DFT results

According to r²SCAN, CoGe2O6 (space group P42/mnm) has a theoretical density of 6.09 g/cm^3, an energy relative to competing phases of 36 meV atom⁻¹ and a crystal binding energy relative to isolated atoms of 4.83 eV atom⁻¹.